First-principles data

1. a-SiO$_{2}$ (4.1 OH/nm²), reaction (O)2BCl* + H2O → (O)2B(OH)* + HCl (co-reactant's ligand exchange; following O-H* + BCl3 → O-BCl2* + HCl and then O-H* + O-BCl2* → (O)2BCl* + HCl; the grafted B is bonded to two O of the surface), simulation box cross-sectional area: 1.45 nm2: transition-state theory on HSE06-D3(BJ)//r2SCAN+rVV10 (remark: r2SCAN+rVV10 missed its lab check on barriers; one patch of a glass that a learned potential made) common logarithm of the reaction rate in s⁻¹ per open site under 1 Torr of reactant gas at 100 °C -0.4, common logarithm of the reaction rate in s⁻¹ per open site under 1 Torr of reactant gas at 200 °C -0.2, common logarithm of the reaction rate in s⁻¹ per open site under 1 Torr of reactant gas at 300 °C -0.1, common logarithm of the reaction rate in s⁻¹ per open site under 1 Torr of reactant gas at 400 °C 0.0, log_10 k(100 °C) for barrier crossing by the adsorbed reactant (k in s⁻¹) 7.3, log_10 k(200 °C) for barrier crossing by the adsorbed reactant (k in s⁻¹) 8.4